Compound & Space group & Theory & Volume [Å³ per atom] \\
\hline
Au3PdIn2 & P3m1 & PBEsol & 18.6 \\